[PET-OMAD-S (machine-learned potential)] Al2W5 [R-3m]: heat of formation = 0.10 eV/atom
[GGA-PBEsol] In2Ga3P3Te3 [Pmm2]: heat of formation = -0.28 eV/atom
[MS2] Ti3Pt3Pb2Si [P3m1] (remark: doubtful: it includes the strain energy of another functional's geometry): heat of formation = -0.61 eV/atom
[GGA-PBEsol] MnFe3 [Pm-3n] (remark: doubtful): heat of formation = 0.06 eV/atom
[MACE-MPA-0 (machine-learned potential)] strontium carbonate [Imm2]: heat of formation = -2.43 eV/atom; vs experiment: SrCO3 (strontianite, Pnma): formation enthalpy -291.9 kcal/mol (298 K)
[r²SCAN] CaInAlF6 [P312]: heat of formation = -3.47 eV/atom
[LAK] Mg4Pd3AuAl2 [C2] (remark: doubtful: it includes the strain energy of another functional's geometry): heat of formation = -0.51 eV/atom
[vdW-DF-cx] Sr2PdPt [R3m]: heat of formation = -0.53 eV/atom
[MS-PBEl] LaCuSb [I4_1md]: heat of formation = -0.85 eV/atom
[HSE] cadmium nitride [C2/m]: heat of formation = 0.66 eV/atom; vs experiment: Cd3N2 (Sc2O3 type, Ia-3): formation enthalpy 38.6 kcal/mol (298 K)
[MS-PBEl] Ti6InBi [P-6m2]: heat of formation = -0.18 eV/atom
[r2SCAN+SOC] W4CuAl3 [P3m1]: heat of formation = 0.19 eV/atom
[SevenNet-l3i5 (machine-learned potential)] Ti2Cr [Cmcm]: heat of formation = -0.05 eV/atom
[BEEF-vdW] CoCuAl [I4mm]: heat of formation = -0.20 eV/atom
[r²SCAN] ZnNi2Cu3 [P6/mmm]: heat of formation = 0.14 eV/atom
[GGA-PBEsol] SiGe [Pmma]: heat of formation = 0.01 eV/atom
[SCAN] AlGeTe2 [R-3m]: heat of formation = -0.13 eV/atom
[HSE] TiAuNiAl [F-43m] (remark: doubtful: it includes the strain energy of another functional's geometry): heat of formation = -0.50 eV/atom
[OFR2] Zr4CN [I-4m2] (remark: doubtful: it includes the strain energy of another functional's geometry): heat of formation = -1.05 eV/atom
[SevenNet-l3i5 (machine-learned potential)] Gd2La2O3N [Pm]: heat of formation = -2.55 eV/atom
[r²SCAN] FeNiPt8 [P2/m]: heat of formation = -0.12 eV/atom
[optB88-vdW] ScRhPt2 [P4/mmm]: heat of formation = -0.98 eV/atom
[DFT-LDA] Ba4PI5 [C2/m] (remark: doubtful: it includes the strain energy of another functional's geometry): heat of formation = -1.87 eV/atom
[r²SCAN] Co3IrPt8 [C2/m]: heat of formation = -0.08 eV/atom